First-principles data

Compound	Symmetry	Case	observed	Method	Remark	Result
Pb₂AlTaO₆	Fm-3m	(001) in-plane biaxial strain of -2%	-	r2SCAN	-	calculated E_gap 3.02 eV
ordered Cd₀.₈Hg₀.₂Se	R3m	under 4 GPa	-	PBEsol	without LO-TO splitting	ω_max(Γ) 212 cm^-1
C15 NbCr₂	Fd-3m	+0.8% uniaxial strain parallel to [001]	-	r2SCAN	-	softest optical mode frequency at q = 0 (negative if unstable) 194.2 cm^-1
BiSb₃S₄Br₄	P1	-	-	HSE06+D3(BJ)	-	mean atomic volume 25.7 Å³ per atom
1T-manganese diselenide	-	(0001) in-plane biaxial strain of +1.5%	-	HSE06	-	calculated E_gap 0.00 eV
omega-iron	P6/mmm	-	Fe (bcc, Im-3m): saturation moment per atom 2.2 μB	r²SCAN+rVV10	-	net magnetic moment μ 2.82 μB per atom
BaSrLa4Ca2O10	I422	-	-	SevenNet-l3i5+D3(BJ) (machine-learned potential)	-	softest optical mode frequency at q = 0 (negative if unstable) -47.99 cm^-1
Cs₂CaBr₂I₂	I4/mmm	-	-	LDA	-	average high-frequency dielectric constant 3.116; orientationally averaged refractive index in the long-wavelength limit 1.765; birefringence (n_e − n_o) 0.016